{"compound": "cubic aluminum phosphide", "system": "+2% uniaxial strain along [111], other dimensions held", "method": "DFT-LDA", "calculated band gap [eV]": 1.43, "measured": "unstrained AlP (zincblende, F-43m): band gap 2.45 eV (298 K, indirect)"}
{"compound": "CsNa3Cl4", "space_group": "Pm-3m", "method": "r2SCAN+D3(BJ)", "calculated band gap [eV]": 4.36}